the reaction Ta(CH3)* + H* → Ta* + CH4* on Si-terminated TaSi2(10-12) by optB88-vdW//rev-vdW-DF2 (remark: this method puts whole depositions too far uphill) -> reaction energy with each species adsorbed separately 0.59 eV
amorphous Si$_3$N$_4$ film surface with NH$_2$ and NH site densities of 4.3 and 4.3 nm⁻², respectively, reaction N-H* + MoCl5 → N-MoCl4* + HCl at a full inhibitor layer of benzoic acid (bound by PhCOOH + NH2* → C7H5O2* + NH3; 4.3 per nm²), 1.16 nm² cell by HSE06-D3(BJ)//r2SCAN+rVV10 (remark: not checked against measurements; its edge-sharing tetrahedra may be unusually reactive; one patch of a glass that a learned potential made; the slab has a lower form) -> net reaction energy with reactants and products at infinite separation 1.58 eV
dissociation of Rh(CH3CH(CH2)CH3)Cl2* into RhCl2* and CH3CH(CH2)CH3* on Al/Rh-terminated RhAl(110) by r2SCAN+rVV10//rev-vdW-DF2 (remark: this method puts whole depositions too far uphill) -> reaction energy with each species adsorbed separately -0.17 eV
the reaction SiClI* → SiCl* + I* on Si-terminated PtSi(011) (axes b < a < c) by RPBE//rev-vdW-DF2 (remark: not checked against measurements) -> reaction energy with each species adsorbed separately -0.57 eV
bare NiSi(010), in the setting Pnma, whose b is the shortest axis, reaction [C4H9S]* + HfCl4 → Cl* + [C4H9S]HfCl3 at a full inhibitor layer of butanethiol (bound by BuSH → C4H9S* + H*; 4.4 per nm²), less one molecule per cell,, 1.13 nm² cell by r2SCAN+rVV10 (remark: not checked against measurements; the reference layer relaxed to a lower form; the separated products may be too high; the slab has a lower form) -> net reaction energy with reactants and products at infinite separation 0.88 eV
the reaction cyclo[CCHCHCHCHCH]* + O* → cyclo[CCCHCHCHCH]* + OH* on Ru(10-15) by optB88-vdW//rev-vdW-DF2 (remark: not checked against measurements) -> reaction energy with each species adsorbed separately 0.45 eV
the reaction CH3C(CH)O* → CH3C(C)O* + H* on Si-terminated MnP-type RhSi(011) (axes b < a < c) by rev-vdW-DF2 (remark: not checked against measurements) -> reaction energy with each species adsorbed separately 0.83 eV
the reaction Mo(CO)6* → Mo(CO)5* + CO* on Mo(111) by rev-vdW-DF2 (remark: this method puts whole depositions too far uphill) -> reaction energy with each species adsorbed separately -1.07 eV
OH-terminated amorphous Al$_2$O$_3$ (7.2 OH nm⁻²), reaction O-[C4H12NSi]* + Mo(NtBu)2(NMe2)2 → O-Mo(NtBu)2(NMe2)* + [C4H12NSi]NMe2 (Mo(NtBu)2(NMe2)2 = bis(tert-butylimido)bis(dimethylamido)molybdenum) at a full inhibitor layer of bis(dimethylamino)dimethylsilane (bound by SiMe2(NMe2)2 + H* → SiC4H12N* + C2H7N; 1.8 per nm²), less one molecule per cell,, 1.11 nm² cell by rev-vdW-DF2//r2SCAN+rVV10 (remark: not checked against measurements; one patch of a glass that a learned potential made; other bonds change too; the slab has a lower form) -> ΔE$_{rxn}$ (separated reactants → adsorbed products) 0.36 eV, net reaction energy with reactants and products at infinite separation 0.31 eV
SiOCH model surface of methylated a-SiO$_2$ (2.8 Si-CH$_3$/nm², 1.4 OH/nm²), reaction O-H* + Ru(C6H6)(chd) → O-Ru(C6H6)(chd·H)* (Ru(C6H6)(chd) = (benzene)(1,3-cyclohexadiene)ruthenium) at a full inhibitor layer of bis(dimethylamino)dimethylsilane (bound by SiMe2(NMe2)2 + H* → SiC4H12N* + C2H7N; 0.7 per nm²), 1.45 nm² cell by optB88-vdW//r2SCAN+rVV10 (remark: not checked against measurements; one patch of a glass that a learned potential made; the slab may have a lower form) -> ΔE$_{rxn}$ (separated reactants → adsorbed products) -0.48 eV
elementary step Al(CH3)2* + RuCl2(CO)3* → Al(CH3)2Cl* + RuCl(CO)3* on Al-terminated RuAl(100) by r2SCAN+rVV10//rev-vdW-DF2 (remark: this method puts whole depositions too far uphill) -> reaction energy with each species adsorbed separately -1.38 eV
dissociation of adsorbed CH$_3$N(CH$_2$)CH$_2$CH(CH$_3$)O into adsorbed CH$_3$N(CH)CH$_2$CH(CH$_3$)O and H on Ni(111) by rev-vdW-DF2 (remark: not checked against measurements) -> reaction energy with each species adsorbed separately -0.10 eV
Al(111) bearing 3.6 terrace F per nm², etch step *AlF + *F → AlF2(g) (the Al is an adatom, and takes F from the terrace), 1.10 nm² cell by RPBE//r2SCAN+rVV10 (remark: not checked against measurements; the open-shell product is less sure) -> overall reaction energy to the desorbed products 1.13 eV, E$_{des}$ of the gaseous product 1.70 eV
Rh(CH$_3$C(O)CHC(CH$_2$)O)(C$_2$H$_4$)$_2$* → Rh(C$_2$H$_4$)$_2$* + CH$_3$C(O)CHC(CH$_2$)O* on Rh(111) by RPBE//rev-vdW-DF2 (remark: this method puts whole depositions too far uphill) -> reaction energy with each species adsorbed separately -0.23 eV
(2×1)-reconstructed Si(100) carrying one Cl on every dimer atom, etch step (*Si)SiCl3 + Cl2(g) → *SiCl + SiCl4(g) (Cl2 breaking the last Si-Si back bond; once the site has reacted with 2 Cl2), 1.18 nm² cell by r2SCAN+rVV10 (remark: not checked against measurements; includes the strain of a crowded layer) -> reaction energy ΔE = E(separated products) − E(separated reactants) -4.52 eV
the reaction MoNI2* + H* → MoNI* + HI* on Mo/N-terminated β-Mo2N(001) by RPBE//rev-vdW-DF2 (remark: this method puts whole depositions too far uphill) -> reaction energy with each species adsorbed separately 1.40 eV